Computed values

DFT-r2SCAN run on RhO(OH) in Pmn21 finished: mean on-site interatomic force constant (IFC) for Rh = 508 N/m, mean on-site interatomic force constant (IFC) for O = 329 N/m, mean on-site interatomic force constant (IFC) for H = 146 N/m
DFT-r2SCAN run on AgHg2PO4 in Pbam, No. 55 finished: mean on-site interatomic force constant (IFC) for Ag = 69 N/m, mean on-site interatomic force constant (IFC) for Hg = 132 N/m, mean on-site interatomic force constant (IFC) for P = 908 N/m, mean on-site interatomic force constant (IFC) for O = 301 N/m
DFT-r2SCAN run on Hg3S2F2 in I213 finished: mean on-site interatomic force constant (IFC) for Hg = 118 N/m, mean on-site interatomic force constant (IFC) for S = 157 N/m, mean on-site interatomic force constant (IFC) for F = 23 N/m
DFT-r2SCAN run on CaAgInF6 in P42nm, No. 102 finished: mean on-site interatomic force constant (IFC) for Ag = 62 N/m, mean on-site interatomic force constant (IFC) for Ca = 149 N/m, mean on-site interatomic force constant (IFC) for In = 343 N/m, mean on-site interatomic force constant (IFC) for F = 97 N/m
DFT-r2SCAN run on triberyllium diphosphide (Be3P2) in P42/nmc, No. 137 finished: mean on-site interatomic force constant (IFC) for Be = 108 N/m, mean on-site interatomic force constant (IFC) for P = 187 N/m
DFT-r2SCAN run on Ag2Sc2ZrS6 in P-31m, No. 162 finished: mean on-site interatomic force constant (IFC) for Ag = 27 N/m, mean on-site interatomic force constant (IFC) for Sc = 135 N/m, mean on-site interatomic force constant (IFC) for Zr = 157 N/m, mean on-site interatomic force constant (IFC) for S = 114 N/m
DFT-r2SCAN run on TiMnCoGe in F-43m, No. 216 finished: mean on-site interatomic force constant (IFC) for Ti = 217 N/m, mean on-site interatomic force constant (IFC) for Mn = 234 N/m, mean on-site interatomic force constant (IFC) for Co = 189 N/m, mean on-site interatomic force constant (IFC) for Ge = 191 N/m
r2SCAN+rVV10 run on SnGeO3 in R-3 finished: mean on-site interatomic force constant (IFC) for Sn = 176 N/m, mean on-site interatomic force constant (IFC) for Ge = 453 N/m, mean on-site interatomic force constant (IFC) for O = 248 N/m
DFT-r2SCAN run on CuSnF6 in P-1, No. 2 finished: mean on-site interatomic force constant (IFC) for Cu = 222 N/m, mean on-site interatomic force constant (IFC) for Sn = 545 N/m, mean on-site interatomic force constant (IFC) for F = 136 N/m
r2SCAN+rVV10 run on germanium monoarsenide (GeAs) in R3m, No. 160 finished: mean on-site interatomic force constant (IFC) for Ge = 192 N/m, mean on-site interatomic force constant (IFC) for As = 155 N/m
DFT-r2SCAN run on FeB-type manganese monoboride in Pnma, No. 62 finished: mean on-site interatomic force constant (IFC) for Mn = 273 N/m, mean on-site interatomic force constant (IFC) for B = 234 N/m
DFT-r2SCAN run on Zr(C2O4)(OH)2 in C2/c, No. 15 finished: mean on-site interatomic force constant (IFC) for Zr = 395 N/m, mean on-site interatomic force constant (IFC) for H = 261 N/m, mean on-site interatomic force constant (IFC) for C = 903 N/m, mean on-site interatomic force constant (IFC) for O = 434 N/m
r2SCAN+rVV10 run on 6R-plumbous iodide finished: mean on-site interatomic force constant (IFC) for Pb = 53 N/m, mean on-site interatomic force constant (IFC) for I = 40 N/m
DFT-r2SCAN run on Ba2SrF8 in C2/m, No. 12 finished: mean on-site interatomic force constant (IFC) for Ba = 104 N/m, mean on-site interatomic force constant (IFC) for Sr = 94 N/m, mean on-site interatomic force constant (IFC) for F = 60 N/m
r2SCAN+rVV10 run on InTeBr in P21/c finished: mean on-site interatomic force constant (IFC) for In = 127 N/m, mean on-site interatomic force constant (IFC) for Te = 109 N/m, mean on-site interatomic force constant (IFC) for Br = 55 N/m
r2SCAN+U run on La2MnVO6 in P21/c finished: mean on-site interatomic force constant (IFC) for La = 170 N/m, mean on-site interatomic force constant (IFC) for Mn = 168 N/m, mean on-site interatomic force constant (IFC) for V = 327 N/m, mean on-site interatomic force constant (IFC) for O = 144 N/m